DFT (r2SCAN) gives the Sc-Nb-Fe-Al compound ScNbFeAl3 (R-3m) a formation energy per atom of -0.42 eV per atom.
DFT (r2SCAN) predicts that the bismuth indium tin telluride BiInSn6Te8 (Immm) has a formation energy per atom of -0.26 eV per atom.
r²SCAN+rVV10 predicts that Cs2InAsTe (Pmna) has a formation energy per atom of -0.81 eV per atom.
DFT (r2SCAN) predicts that brianite (Na2CaMg(PO4)2) has a formation energy per atom of -2.79 eV per atom.
r²SCAN+rVV10 predicts that Na4O(SO4) (P2_1) has a formation energy per atom of -1.80 eV per atom.
DFT (r2SCAN) predicts that CsSiTe2 (C2/m) has a formation energy per atom of -0.64 eV per atom.
r²SCAN+rVV10 predicts that Ca3La2Ni7 (P-3m1) has a formation energy per atom of -0.04 eV per atom.
DFT (r2SCAN) gives Nb2Ru5SiB2 (P4/mbm) a formation energy per atom of -0.65 eV per atom.
r²SCAN+rVV10 predicts that KNa2SbSe3 (P2_13) has a formation energy per atom of -1.06 eV per atom.
DFT (r2SCAN) gives Lu9V6C14 (C2/m) a formation energy per atom of -0.56 eV per atom.
r²SCANh gives the bismuth indium rhenium oxide Bi12In19ReO48 (C2) a formation energy per atom of -1.48 eV per atom.
r²SCANh gives Mg23SnW8O48 (P1) a formation energy per atom of -2.65 eV per atom.
DFT (PBEsol) predicts that the lanthanum germanide La3Ge2 (R-3) has a formation energy per atom of -0.74 eV per atom.
hybrid DFT (HSE06) gives Sr16AcBi7Sc7PaO48 (P1) a formation energy per atom of -2.58 eV per atom.
DFT (r2SCAN) predicts that the palladium zinc selenide Pd8Zn2Se (P4/mmm) has a formation energy per atom of -0.33 eV per atom.
r²SCAN+rVV10 predicts that Na6Ca(SO4)4 (C2) has a formation energy per atom of -2.09 eV per atom.
DFT (r2SCAN) gives Zr4Mn3Fe3CoRu (P3m1) a formation energy per atom of -0.23 eV per atom.
DFT (r2SCAN) predicts that V3W2Pb2 (I4/mmm) has a formation energy per atom of 0.13 eV per atom.
r²SCAN+rVV10 predicts that Mg4PoSe3 (R3m) has a formation energy per atom of -1.24 eV per atom.
DFT (r2SCAN) gives SrCaBN2Cl (Pnma) a formation energy per atom of -1.72 eV per atom.
DFT (r2SCAN) predicts that MnCr3O6 (P21) has a formation energy per atom of -2.32 eV per atom.
DFT (r2SCAN) gives LiRuGaSn (F-43m) a formation energy per atom of -0.23 eV per atom.
r²SCANh gives wolframite-type MgWO4 (P2/c) a formation energy per atom of -2.64 eV per atom. Measurements on it find a formation enthalpy of -1515.1 kJ/mol (298 K).
HSEsol gives Mg8InTe6Se3 (P1) a formation energy per atom of -1.02 eV per atom.